K5H4Cl (Immm) / SOGGA / K_0: 15 GPa
Mg5Cd3C4 (P-43m) / HISS / K_0: 107 GPa
K2Mg3GeP4 (C222) / DFT (PBEsol) / K_0: 26 GPa
KAuH2 (R-3m) / PET-MAD-S 1.6 (machine-learned potential) (remark: doubtful: it relaxed to a cell whose proportions differ from the given one's by over 8%) / K_0: 13 GPa
AgSnCl3 (P1) / SevenNet-l3i5+D3(BJ) (machine-learned potential) / K_0: 14 GPa
Pd4Au (Immm) / EAM (force field) / K_0: 184 GPa
SrZnCdF6 (P312) / SevenNet-0 (machine-learned potential) / K_0: 65 GPa
CuSn2As3 (Cc) / DFT (PBEsol) / K_0: 63 GPa
KB2AsO6 (R-3) / DFT (PBEsol) / K_0: 71 GPa
CsGeF3 (P21/m) / SevenNet-l3i5+D3(BJ) (machine-learned potential) / K_0: 14 GPa
AuVS2 (R-3m) / DFT (PBEsol) / K_0: 116 GPa
BaCaPtAl (R3m) / DFT (PBEsol) / K_0: 23 GPa